Simulation summary

Crystal	Case	Method	Remark	Single-point removal energy of neutral Br with no geometry optimization [eV]
initially clean a-HfO2 carrying 0.8 HBr per square nanometre	recoil ejection of Br from the surface, kick along the outward normal to the Br atom, which has 1 Br-Hf bond to the surface and is outermost, 1.19 nm² cell at 0 K	r²SCAN	not checked against measurements; a learned potential made the glass	4.99